Computed values

With PBEsol, we obtain for PbSn4S5 (lead tin sulfide) (space group I4/mmm) (-2% uniaxial strain along [110]) a lattice constant a of 4.044 Å, a c of 28.93 Å, a volumetric mass density of 5.915 g/cm^3, a mean NN distance of 2.827 Å, a d_min(S–first shell) of 2.825 Å and a distance from S to its farthest first-shell neighbor of 2.967 Å. As measured, unstrained PbSn4S5 (montesite) has a density of 5.66 g/cm³ (natural, massive; species status uncertain).
With PBEsol, we obtain for the Ir-Ag compound Ir3Ag (space group Cmmm) a mean atomic volume of 14.6 Å³ per atom.